1. Y2Ag5F12 in C2/m: HSE06 calculated band-gap energy 1.96 eV
2. HfMoAs4 in Cm: r²SCAN D(EF) with spin-orbit interaction 0.02 per eV per atom
3. Ca2YAu in P4mm: r²SCAN Y–Au nearest-neighbor distance 2.99 Å, Ca–Au nearest-neighbor distance 3.23 Å, shortest Ca–Ca bond length 3.67 Å
4. Sr3Y2Ge3O12 in Ia-3d: r²SCAN energy separation between the two highest valence bands 0.00 eV
5. KFeGaF6 in C2/c: r2SCAN+U ΔE to next VB (same spin) 0.00 eV, depth of the opposite-spin valence-band top below the VBM 1.92 eV
6. Sc3Hf4TaN8 in R-3m: r²SCAN volume-normalised absorption cross-section of a small spherical particle in water over 400–700 nm 57 μm²/μm³, volume-normalised absorption cross-section of a small spherical particle in water over 700–1350 nm 1.5 μm²/μm³
7. Ag2NiF6 in P42/mnm: HSE06 highest Ni on-site moment magnitude within atom-centered spheres 1.69 μ_B, highest Ag on-site moment magnitude within atom-centered spheres 0.62 μ_B
8. Y2Nb4Ga3C3 in C2/c: r²SCAN maximum ρλ over the transport axes 37.7 ×10⁻¹⁶ Ω m², degree of transport spin polarisation 8 %